Calculated properties

compound & symmetry & functional & mean atomic volume [Å3/atom] \\
\hline
In3GaP4 & Pm & PET-MAD-S 1.6+D3(BJ) (machine-learned potential) & 24 \\